- MgCd2Zn2Se5 (I-4m2): DFT-PBEsol CBM effective mass 0.09 m_e
- BaPbTe2 (R-3m): GLLB-SC CBM effective mass 0.25 m_e
- CuGa₃As₂Te₂ (No. 115): DFT-r2SCAN CBM effective mass 0.04 m_e
- Ca₂Ge₂PAs₃ (No. 5): DFT-HSE06 (remark: doubtful) CBM effective mass 0.44 m_e
- LaBiAl₂O₆ (No. 107): r2SCAN+D3(BJ)-ATM CBM effective mass 0.34 m_e
- CdHg₂ZnS₄ (No. 38): PBEsol+U (remark: doubtful: the gap is so narrow that the bands may be inverted) CBM effective mass 0.05 m_e
- BaHgF4 (P4/mmm): r2SCAN+D3(BJ) CBM effective mass 0.54 m_e
- Cs₂Ac₂SeS₃ (No. 6): DFT-r2SCAN (remark: doubtful) CBM effective mass 0.55 m_e
- Mg₂HfTiO₆ (No. 146): mTASK (remark: doubtful) CBM effective mass 3.14 m_e
- MgGeN₂ (magnesium germanium nitride) (No. 8): DFT (LDA) CBM effective mass 0.22 m_e
- K2SnTeO6 (R3): r2SCAN+D3(BJ) CBM effective mass 0.47 m_e
- Sc3In3ZrSe8 (R-3m): HLE16 (remark: doubtful) CBM effective mass 0.96 m_e
- Sr₃VO₄ (No. 13): DFT-PBEsol (remark: doubtful) CBM effective mass 1.63 m_e
- Li2CdSiSe4 (I-4): r2SCAN+D3(BJ) CBM effective mass 0.29 m_e
- Pb₄SSe₂Te (No. 12): HISS (remark: doubtful) CBM effective mass 0.15 m_e
- Zn₂SnS₄ (No. 121): r2SCAN+D3(BJ) CBM effective mass 0.28 m_e
- MgCd3S3Se (Cm): vdW-DF-C09 CBM effective mass 0.14 m_e
- PbSb2O6-type calcium metaantimonate (No. 162), (0001) in-plane biaxial strain of -3%: mBJ CBM effective mass 0.60 m_e
- SnTaAsO6 (P312): DFT-PBEsol CBM effective mass 0.85 m_e
- SrZrV₂O₈ (No. 164): DFT-PBEsol CBM effective mass 1.10 m_e
- RbY2TlS4 (P-6m2): DFT-HSE06 (remark: doubtful) CBM effective mass 1.72 m_e
- ZrAuGa (F-43m): LMBJ CBM effective mass 0.44 m_e
- ZnSiN₂ (zinc silicon nitride) (No. 122): MS0 CBM effective mass 0.32 m_e
- Sb₂ScAlO₆ (No. 160): HLE17 CBM effective mass 0.66 m_e